Calculated properties

At the r2SCAN+rVV10 level, Na2CuAlP2 (P-4m2) shows an energy relative to competing phases of 11 meV/atom. At the PBE level, LuTlCsF₅ (P1̄, no. 2) shows an energy relative to competing phases of 24 meV/atom.